First-principles data

bond scission of adsorbed CH<sub>3</sub>C(CH)CH<sub>2</sub> that gives CH<sub>3</sub>C(CH)CH* and H* on molybdenum (321) by RPBE//rev-vdW-DF2 (remark: not checked against measurements) -> reaction energy at infinite separation of the adsorbed species -0.58 eV
(110) face of rutile TiO<sub>2</sub> without adsorbates, ligand transfer O* + CCl4 → O-CCl3* + Cl*, which hands Cl to a top Ti atom (originally bonded to 5 O), 1.15 nm² surface cell by rev-vdW-DF2//r2SCAN+rVV10 (remark: not checked against measurements; other bonds change too; sensitive to the slab's thickness) -> reaction energy relative to the separated reactants -2.39 eV
the reaction CH2NH* → CHNH* + H* on Ru(10-11) by optB88-vdW//rev-vdW-DF2 (remark: not checked against measurements) -> reaction energy at infinite separation of the adsorbed species -0.50 eV
surface step NH<sub>3</sub>* + Cl* ⟶ NH<sub>2</sub>* + HCl* on RuSi(110) with the CsCl structure and mixed Ru/Si termination by r2SCAN+rVV10//rev-vdW-DF2 (remark: not checked against measurements) -> reaction energy at infinite separation of the adsorbed species 1.25 eV
Al(CH<sub>3</sub>)<sub>2</sub>* + IrF<sub>6</sub>* → Al(CH<sub>3</sub>)<sub>2</sub>F* + IrF<sub>5</sub>* step on the (110) surface of IrAl with mixed Al/Ir termination by rev-vdW-DF2 (remark: this method puts whole depositions too far uphill; the surface itself rearranges) -> reaction energy at infinite separation of the adsorbed species -3.12 eV
the reaction Al(C2H5)(CH3)* → Al(CH3)* + C2H5* on Al-terminated Al3Ti(110) by optB88-vdW//rev-vdW-DF2 (remark: this method puts whole depositions too far uphill) -> reaction energy at infinite separation of the adsorbed species 0.03 eV
Ge(001) 2×1 surface without co-adsorbates, reaction SiH2Cl* → SiH2* + Cl* (decomposition of an adsorbed fragment; the group's Cl moves to a surface Ge atom that is three or more bonds from its site, and its Si atom bonds to a surface Ge atom that is two bonds from its site) at the two atoms of one dimer (Ge-SiH2Cl and Ge-Cl), 2.56 nm² surface cell by r2SCAN+rVV10 (remark: not checked against measurements; a state with two lone dangling bonds may have a lower, spin-polarized form; other bonds change too) -> ΔE<sub>rxn</sub> 0.45 eV
reaction Ta(N(CH3)2)4(NH3)* → Ta(N(CH3)2)4* + NH3* on N-terminated ε-TaN(10-11) by rev-vdW-DF2 (remark: this method puts whole depositions too far uphill) -> reaction energy at infinite separation of the adsorbed species -1.69 eV
amorphous HfO<sub>2</sub> with 6.7 OH/nm², reaction [C4H9S]* + HfCp(NMe2)3 → NMe2* + [C4H9S]Hf(C5H5)(NMe2)2 (HfCp(NMe2)3 = (cyclopentadienyl)tris(dimethylamido)hafnium) at a full inhibitor layer of butanethiol (bound by BuSH + OH* → C4H9S* + H2O; 3.3 per nm²), 1.19 nm² supercell by rev-vdW-DF2//r2SCAN+rVV10 (remark: not checked against measurements; one patch of a glass that a learned potential made) -> reaction energy from the separated reactants to the adsorbed products -0.21 eV, reaction energy from the separated reactants to the separated products 0.07 eV
the reaction NH3* + Cl* → NH2* + HCl* on Al/Sc-terminated Al3Sc(111) by r2SCAN+rVV10//rev-vdW-DF2 (remark: not checked against measurements) -> reaction energy at infinite separation of the adsorbed species 1.41 eV
elementary step CH<sub>2</sub>OH* → CH<sub>2</sub>* + OH* on RhAl(110) with mixed Al/Rh termination by rev-vdW-DF2 (remark: not checked against measurements) -> reaction energy at infinite separation of the adsorbed species -0.38 eV
β-Si<sub>3</sub>N<sub>4</sub>(0001) slab carrying 6.0 OH and 6.0 NH surface groups per nm², reaction O-H* + Hf(OiPr)4 → O-Hf(OiPr)3* + iPrOH (Hf(OiPr)4 = tetraisopropoxohafnium), 1.50 nm² supercell by ωB97M-V//r2SCAN+rVV10 (remark: not checked against measurements; the slab has a lower form) -> reaction energy from the separated reactants to the adsorbed products -1.88 eV, reaction energy from the separated reactants to the separated products -0.88 eV, energy of desorption of the volatile product 1.00 eV
a-Si<sub>2</sub>N<sub>2</sub>O with NH<sub>2</sub>, OH and NH surface densities of 1.7, 3.4 and 3.4 nm⁻², reaction O-H* + HfCl4 → O-HfCl3* + HCl at a full inhibitor layer of (dimethylamino)trimethylsilane (bound by SiMe3(NMe2) + H* → SiC3H9* + C2H7N; 2.5 per nm²), 1.18 nm² supercell by ωB97M-V//r2SCAN+rVV10 (remark: not checked against measurements; its edge-sharing tetrahedra may be unusually reactive; one patch of a glass that a learned potential made; the slab has a lower form) -> reaction energy from the separated reactants to the separated products 0.84 eV
dissociation of adsorbed N<sub>2</sub> into 2 adsorbed N atoms on Ir(211) at a F precoverage of 11.0 nm⁻², surface cell area 1.09 nm² by RPBE//rev-vdW-DF2 (remark: not checked against measurements; the layer rearranges into a higher form than its reference, and a lower one may exist) -> reaction energy at infinite separation of the adsorbed species 1.99 eV
the reaction SiH2Cl2* → SiHCl2* + H* on Si-terminated IrSi(011) (axes b < a < c) by optB88-vdW//rev-vdW-DF2 (remark: not checked against measurements) -> reaction energy at infinite separation of the adsorbed species -1.38 eV
Si(100)-(2×1) surface with every surface dimer terminated by one H per atom, etch step (*Si)2(*SiH)SiCl + HCl(g) → (*Si)(*SiH)SiCl2 + *SiH (HCl breaking the Si-Si back bond), 1.18 nm² surface cell by HSE06-D3(BJ)//r2SCAN+rVV10 (remark: not checked against measurements; other bonds change too) -> reaction energy relative to the separated reactants -0.08 eV
SiH<sub>3</sub>Cl_ads → SiH<sub>3</sub>_ads + Cl_ads on silicon-terminated tetragonal MoSi<sub>2</sub>(112) by optB88-vdW//rev-vdW-DF2 (remark: not checked against measurements) -> reaction energy at infinite separation of the adsorbed species -1.19 eV
GaAs(110), with one OH on each top Ga and one H on each top As, etch step *Ga + *OH + HBr(g) → *Ga-Br + H2O(g) (HBr turning OH into H2O), 1.35 nm² cell by rev-vdW-DF2//r2SCAN+rVV10 (remark: not checked against measurements; the surface is metastable, as it has a lower form) -> reaction energy from the separated reactants to the separated products -0.92 eV, reaction energy with products still adsorbed, relative to the separated reactants -1.40 eV, E<sub>des</sub>(product) 0.48 eV
amorphous SiO2 with 4.1 Si-CH3 per nm², etch step (*O)3Si(CH3) + HF(g) + H2O(g) → (*O)2SiF(CH3) + *OH + H2O(g) (HF breaking the Si-O back bond, with H2O as the proton's relay), at the Si that starts bonded to O at 1.62, O at 1.64, O at 1.67 and C at 1.85 Å, whose 1.62 Å bond breaks, 1.45 nm² cell by HSE06-D3(BJ)//r2SCAN+rVV10 with a CCSD(T) cluster correction (remark: not checked against measurements; may include the release of crowding strain; one patch of a glass that a learned potential made; one site of one small amorphous model) -> reaction energy from separated reactants to separated products -0.07 eV, relative energy of the adsorbed product state (separated reactants = 0) -0.54 eV
bare Cu(111) slab, reaction Mo(NtBu)2(NMe2)2 → Mo(NtBu)(NMe2)2* + NtBu* (Mo(NtBu)2(NMe2)2 = bis(tert-butylimido)bis(dimethylamido)molybdenum), 1.48 nm² supercell by r2SCAN+rVV10 (remark: not checked against measurements) -> reaction energy from the separated reactants to the adsorbed products -2.16 eV
the reaction Ti(N(CH3)2)CpN* + H* → TiCpN* + HN(CH3)2* on N/Ti-terminated TiN(100) by rev-vdW-DF2 (remark: this method puts whole depositions too far uphill) -> reaction energy at infinite separation of the adsorbed species 0.73 eV
dissociation of adsorbed H<sub>2</sub> into 2 adsorbed H atoms on Rh(111) at a H precoverage of 7.9 nm⁻², surface cell area 1.01 nm² by optB88-vdW//rev-vdW-DF2 (remark: not checked against measurements) -> reaction energy at infinite separation of the adsorbed species -0.48 eV
bare W(110), reaction HfCl4 → HfCl4* (between the inhibitors) at a full inhibitor layer of butyl(dimethylamino)dimethylsilane (bound by SiMe2(nBu)(NMe2) → SiC8H20N* + ½ H2; 2.0 per nm²), less one molecule per cell,, 1.48 nm² cell by r2SCAN+rVV10 (remark: not checked against measurements) -> reaction energy from the separated reactants to the adsorbed products -2.85 eV
Cu<sub>2</sub>O(100) surface bearing 5.6 bridging OH groups per nm², representing the native oxide of copper, reaction O-H* + CoCp(CO)2 → O-Co(CO)2* + CpH (CoCp(CO)2 = dicarbonyl(cyclopentadienyl)cobalt), 1.43 nm² supercell by rev-vdW-DF2//r2SCAN+rVV10 (remark: not checked against measurements; a structure isn't fully relaxed) -> reaction energy from the separated reactants to the separated products 1.09 eV, energy of desorption of the volatile product 0.63 eV
otherwise H-passivated Ge(001)-2×1 surface, reaction H* + Cl* → HCl(g) (recombinative desorption) at the two atoms of one dimer (Ge-H and Sn-Cl), 2.56 nm² surface cell by HSE06-D3(BJ)//r2SCAN+rVV10 with a ωB97M-V cluster correction (remark: not checked against measurements) -> net reaction energy to the desorbed, separated products 2.02 eV, reaction energy with products still adsorbed 1.75 eV, energy required to desorb the gaseous product 0.27 eV
amorphous SiOₓ with x = 1.75 (modelled as Si40O70), reaction Si-Si + H2O → Si-OH + H-Si of one molecule with one Si-Si bond, lowest found in a search over such bonds by r2SCAN+rVV10 (remark: this method missed its lab check on reaction energies; the glass is a bond-switching model) -> E(product) − E(empty glass) − E(free molecule) -0.73 eV
the reaction HCO* → CO* + H* on Si-terminated MnP-type RhSi(011) (axes b < a < c) by rev-vdW-DF2 (remark: not checked against measurements) -> reaction energy at infinite separation of the adsorbed species -0.22 eV
reaction SiH2I2* → SiH2I* + I* on Si-terminated ZrSi2(021) (axes c < a < b) by rev-vdW-DF2 (remark: not checked against measurements) -> reaction energy at infinite separation of the adsorbed species -1.80 eV
clean (100) facet of MgO, etch step *OH + *OH → *O + H2O(g) (H2O forming from OH and a neighbouring OH; once the site has reacted with 2 HF), 1.41 nm² surface cell by HSE06-D3(BJ)//r2SCAN+rVV10 (remark: not checked against measurements; may include halogens' moves to other cations; other bonds change too; the initial surface may have a lower form) -> reaction energy (to the separated products, at the best site found) 0.89 eV
reaction Al(C2H5)(Cp)* → Al(Cp)* + C2H5* on Al-terminated γ-TiAl(110) by rev-vdW-DF2 (remark: this method puts whole depositions too far uphill) -> reaction energy at infinite separation of the adsorbed species -0.01 eV
elementary step CH<sub>3</sub>C(O)CHC(CH<sub>2</sub>)O* + O* → CH<sub>2</sub>C(O)CHC(CH<sub>2</sub>)O* + OH* on Ni(111) by optB88-vdW//rev-vdW-DF2 (remark: not checked against measurements) -> reaction energy at infinite separation of the adsorbed species 0.25 eV
the reaction B2* → 2 B* on Al/Ni-terminated NiAl(110) by optB88-vdW//rev-vdW-DF2 (remark: not checked against measurements; the surface itself rearranges) -> reaction energy at infinite separation of the adsorbed species 0.02 eV